Simulation summary

RPBE on r2SCAN geometries gives Zn_Ta in a-TaB2 (arithmetic mean over sites) (remark: not checked against measurements; a learned potential made the glass) a substitutional energy with respect to bulk zinc and bulk tantalum of 2.31 eV.
rev-vdW-DF2 predicts that the TiN(100) surface with one top-plane N atom replaced by Co (structural relaxation displaces cobalt from the site) (remark: this method missed its lab check on pure metals; a lower state may have been missed) has a substitution energy (Co taken from ferromagnetic solid Co, N returned to gaseous NH3 minus 3/2 H2) of 3.31 eV.